Al substituting for Hg (site 2 of 2) in Hg2Zn3Se4Te in Cm (1 in 6) was studied in MACE-MPA-0 (machine-learned potential), where its ΔE_sub equals -1.2 eV.

Within DFT-PBEsol, a neutral Sc vacancy defect (Vac_{Sc}) (site 3 of 3) in Mg2Sc3GaO8 in Cm, no. 8 (calculated in a cell of 28 atoms) is found to have a calculated widest DOS gap near the Fermi level E_F of 3.022 eV and a calculated HOMO-LUMO energy gap ΔE_HL of 0.000 eV.